With r2SCAN, we obtain for AgCuTlInSe$_4$ (I-4, No. 82) an E$_f$ of -0.4 eV/atom.

With r2SCAN, we obtain for MgTi$_4$AlC$_2$ (P-6m2, No. 187) (on the lattice of MgV4AlC2) a nearest-neighbor distance averaged over all atoms of 2.228 angstrom and a mean distance d$_{avg}$ of the 3 nearest atoms from the Ti site of 2.036 angstrom.

Calculations on K3AuO (Pm-3m) with PBEsol (remark: without LO-TO splitting) yield a highest Γ-point phonon frequency of 241 1/cm.

With MACE-MPA-0+D3(BJ) (machine-learned potential), we obtain for Sr$_2$ScBiO$_6$ (R-3, No. 148) (on the lattice of Ba2ScBiO6) (remark: without LO-TO splitting) a highest Γ-point phonon frequency of 633 1/cm.

With SevenNet-0 (machine-learned potential), we obtain for Lu$_2$InF$_7$ (Cmmm, No. 65) a Debye temperature derived from elastic moduli of 291.5 K.

With r2SCAN, we obtain for GeSi$_6$C (R3m, No. 160) (+2.4% uniaxial strain along [1-100], other dimensions held) (remark: without LO-TO splitting) a highest Γ-point phonon frequency of 736 1/cm.

With HSE06, we obtain for KBr2 (C2/m) (+1.5% biaxial strain in the (100) plane) a calculated energy gap of 3.4 eV.

With sX-LDA, we obtain for AlB$_2$N$_2$P (I-4m2, No. 119) (+3% uniaxial strain along [110]) a calculated direct band gap of 1.858 eV.